Simulation summary

According to r2SCAN, C14 Laves phase CaLi2 (P6_3/mmc) has a density of 1.05 g/cm³, a formation energy with respect to competing phases of -18 meV per atom, a cohesive energy Ec of 1.77 eV per atom and a density of states at the Fermi energy of 0.65 per eV per atom. According to r2SCAN+rVV10, hexagonal BaC3FeN3 (P6_3/m) has an average volume per atom of 14 Å³ per atom. According to r2SCAN, LiHgO (I4/mmm) has a net magnetization of 0.0 μ_B/atom. At the PBE level, orthorhombic OsRuTa (Pnma) shows an average volume per atom of 15 Å³ per atom. At the G0W0 from r2SCAN level, hexagonal BiBrPbTe2 (P6_3mc) (start: r²SCAN) shows a G0W0-corrected r2SCAN minimum direct band gap of 1.87 eV and an Eg,dir − Eg (G0W0 on r2SCAN) of 0.00 eV. At the HSE06 level, GeSi2O6 (I212121) shows a calculated smallest direct gap of 6.71 eV. At the HSE06 level, trigonal Br6Na2Sn (P-31m) shows a calculated electronic band gap of 2.7 eV. According to r2SCAN, Mg2NiMn3O8 (C2/m) has a net magnetization of 0.2 μ_B/atom. According to r2SCAN+U, Rb4Ti3F13 (I-4) has a formation energy from the elements of -3.4 eV per atom. According to HSE06, trigonal OSZr (P3m1) has a calculated electronic band gap of 2.6 eV. At the r2SCAN level, rhombohedral AgNa3Se2 (R-3c) shows a density of 3.58 g/cm³, a formation energy with respect to competing phases of 29 meV per atom and a cohesive energy Ec of 2.84 eV per atom. According to r2SCAN+rVV10, trigonal C3FTl (P-3m1) has a net magnetization of 0.0 μ_B/atom. At the r2SCAN level, monoclinic FeGeMn4 (C2/m) shows an average volume per atom of 13 Å³ per atom. According to HSE06, rhombohedral Br3CsSi (R3m) has a calculated smallest direct gap of 1.94 eV. According to r2SCAN, orthorhombic Ag4GdSi2 (Cmmm) has a maximum on-site magnetic moment of 7.11 μB, a net magnetization of 0.00 T, a magnitude of the spin polarisation P at the Fermi energy of 0.0 % and an energy change from FM to the most stable non-FM ordering of -12 meV per magnetic atom. At the r2SCAN level, tetragonal As2AuLa (P4/nmm) shows an average volume per atom of 23 Å³ per atom. At the HSE06 level, tetragonal Bi2NaPu (P4/mmm) shows a density of 9.65 g/cm³. According to r2SCAN, tetragonal CK2N2 (I4/mmm) has a density of 1.62 g/cm³ and a cohesive energy Ec of 4.31 eV per atom. At the r2SCAN+rVV10 level, monoclinic BiLa3S6 (P2_1/m) shows a density of 5.53 g/cm³, a formation energy with respect to competing phases of 7 meV per atom and a cohesive energy Ec of 5.38 eV per atom. At the HSE06 level, orthorhombic ordered K0.5Na0.5CuO2 (Cmcm) shows a calculated electronic band gap of 2.5 eV. At the r2SCAN level, YNi4Si (Cmmm) shows a bulk modulus B0 of 169 GPa. At the PBE level, Os2VSi (Fm-3m) shows a formation energy from the elements of -0.3 eV per atom. According to r2SCAN+rVV10, rhombohedral Ni4O6Rb (R-3m) has an average volume per atom of 14 Å³ per atom. According to r2SCAN+rVV10, cubic AlLiSi (F-43m) has a G-modulus of 62 GPa and a Young's modulus of 142 GPa.